We ran PBE0-D3(BJ)//ωB97X-D3(BJ) on the reactant complex of the gas-phase ligand exchange Ni(CH2CHCH2)2 + Al(CH3)3 → Ni(CH2CHCH2)(CH3) + Al(CH2CHCH2)(CH3)2 (singlet) (remark: not checked against measurements) and found that its enthalpy relative to the separated reactants at 298 K is -24.1 kJ/mol. When an intermediate of the gas-phase ligand exchange TaF5 + AlI3 → TaF4I + AlFI2 (singlet, with both the old and the new bonds) is calculated with ωB97M-V//ωB97X-D3(BJ) (remark: not checked against measurements), the enthalpy relative to the separated reactants at 298 K is -109.9 kJ/mol.